First-principles data

Within VASP (LDA), the Ga primary knock-on atom in AlP strained by −1% is found to have a displacement threshold of 9.74 eV, a Frenkel pair formation energy of 5.73 eV, a barrier height for the return path of 0.527 eV and a relaxation volume of the pair of -5.37 Å³.
a 1 µm, 1×10¹⁵ cm⁻³ doped Al4As3Sb layer was studied in golden-rule ionisation rates on PBE orbitals with energies matched to HSE06, where its threshold for impact ionisation by electrons equals 3.40 eV.
Cl (CN = 4) neighboring Ti and Si (Y2O3 host, Δμ(O) = −4.2 eV) was studied in our DFT code (r²SCAN, Freysoldt), where its optical trap energy of the first electron equals 2.75 eV and its E_bind equals 0.400 eV.
antiperovskite MgNi3C (compare: mixture) was studied in PBEsol against the same mixture, where its ΔE vs. competing-phase mixture (PBEsol) equals 45 meV atom⁻¹.